wurtzite GaN (space group P63mc), Be on Ga's site next to F on N's site, charge +1, atom: Be with 3 N at 1.70 to 1.71 Å, part of the defect; HSE06 ΔSCF on r²SCAN geometries (remark: such values missed their lab check, which had only other elements); Be 1s core-level binding energy shift relative to substitutional Be on the Ga site in charge state -1: 1.11 eV
anatase-phase TiO2(001) slab, bare at the start, after O → 2 F replacement at 7.0 O sites per nm², A = 1.28 nm² per surface cell; r²SCAN+rVV10 (remark: from a provisional projection; the starting surface has a lower form); mean ICOHP of the intact Ti–O back bonds before modification, for surface Ti bonded to 1 F of the added atoms: -4.18 eV; mean ICOHP of the intact Ti–O back bonds after modification, for surface Ti bonded to 1 added F: -4.60 eV
the second intermediate in the aqueous cleavage of the Ge-Ge bond of Ge(OGeH3)2(GeH3)-GeH3 (a cluster model of germanium under its native oxide) by OH⁻, 3 further explicit waters, etchant at 1 mol/L, associative path; at this point: with the bond broken and a new group on the center; B3LYP-D4/C-PCM; d(Ge–Ge) for the bond to the leaving group: 4.129 angstrom
polar orthorhombic (Pca21) HfO2 with La on 6.25% of the cation sites and compensating vacancies on 1.56% of the O sites, (111) film at +2% biaxial strain, one quasi-random Hf30La2O63 cell, lowest unconstrained path found for polarization reversal in 32 formula units; r²SCAN+rVV10 (remark: not checked against measurements); ferroelectric switching barrier: 35.7 meV per formula unit
amorphous indium-gallium oxide (1:2 In:Ga), Ga atom (bonded to 5 O; 3.77 Å from the defect) at an O vacancy with one H 3.6 Å away (charge -1; as H on metal; the missing O was bonded to 1 In and 2 Ga; the metals nearest to the vacant site are In at 1.5 Å, Ga at 1.7 Å, In at 2.5 Å, Ga at 3.0 Å and Ga at 3.3 Å); LAK on r²SCAN geometries (remark: such values missed their lab check; a learned potential made the glass; metals trap two of the electrons, and in HSE06 such forms are almost never as stable as charge +1); ⁷¹Ga quadrupole coupling C_Q (eQV_zz/h): -23.4 MHz
hydroxylated (-111) surface of monoclinic HfO2 with 2.3 terminal OH/nm² and 2.3 bridging OH/nm², band of the antisymmetric Mo-F stretch of F bonded to Mo (one mode per cell) at the reacting site after the step O-H* + MoF6 → O-MoF5* + HF, A_cell = 1.3 nm²; PBEsol (remark: not checked against measurements; other bonds also changed, which the equation doesn't show; the product may have lower forms); infrared intensity I⊥ (per cell, field perpendicular to the surface plane): 1.9 km/mol
alpha-AlF3 (01-12), 6-fold coordinated site, reaction Al* + F* + Al(CH3)3(g) → Al(CH3)* + AlF(CH3)2(g) at a top Al atom (originally bonded to 6 F), A = 1.92 nm² per surface cell; HSE06-D3(BJ)//r²SCAN+rVV10 (remark: not checked against measurements); ligand-uptake reaction energy: -0.04 eV
vapor-phase ligand metathesis of HfCl4 with SiF4 giving HfCl3F and SiClF3; CCSD(T)//ωB97X-D3(BJ) (remark: not checked against measurements; part of the path wasn't followed, so the barrier may be higher; its basis overbinds saddles with such heavy atoms, so the barrier is probably too low); 298 K enthalpy of the transition structure on the singlet PES relative to infinitely separated reactants: 74.8 kJ/mol
bare α-Al2O3(0001), C atom (in C9H24HfN3; bonded to 3 H and N; one of 3 alike) of the adsorbed product of the step Hf(NEtMe)4 → Hf(NEtMe)3* + NEtMe*, coverage 0.73 per nm²; HSE06 ΔSCF on r²SCAN+rVV10 geometries (remark: not checked against measurements; the product may have lower forms); C 1s binding-energy shift relative to gas-phase Hf(NEtMe)4 (C bonded to 3 H and N), averaged over 4 atoms of this kind: -0.38 eV
amorphous In-Ga-Zn oxide (In:Ga:Zn = 1:1:2), O atom (neighbours Zn at 1.92 Å (which has 4 O), Zn at 1.95 Å (4 O), In at 2.02 Å (5 O)), defect-free, quenched sample 5, 1 eV broadening, energy scale calibrated to ZnO's measured peak; LAK with a full core hole on r²SCAN geometries (remark: not checked against measurements; a learned potential made the glass); O K-edge absorption cross section at the 1st of 4 peaks: 0.66 Mb; O K-edge XANES peak height (absolute cross section, 2nd of 4 peaks): 0.65 Mb; O K-edge NEXAFS cross section at the 3rd of 4 maxima: 0.72 Mb; σ_peak (O K-edge, peak 4 of 4): 0.45 Mb
aqueous [Ru(HO2)2(H2O)4]²⁺/⁺ couple, ligand, in any protonation state: peroxide; ωB97M-V/C-PCM//B3LYP-D4 with no outer waters and a literature proton hydration energy (remark: the same calculation in ωB97M-V/SMD missed its lab check; a ligand is largely a radical, so the oxidation state is only formal); standard reduction potential on the SHE scale: 2.10 V
isolated Mg atom on substrate-free 1H-WSe2 single layer with two side-by-side through-thickness Se divacancies; r²SCAN+rVV10 (remark: this method missed its lab check); −ΔE_ads at the most stable site, relative to the free atom: 2.24 eV; penetration transition-state energy vs. free atom: -0.42 eV; energy at the most stable site relative to bulk Mg: -0.42 eV; ETS for penetration vs. bulk Mg: 1.39 eV; energy of the most strongly bound site measured from the adatom state on the pristine sheet: -1.97 eV; energy at the top of the pass-through path measured from the adatom state on the pristine monolayer: -0.16 eV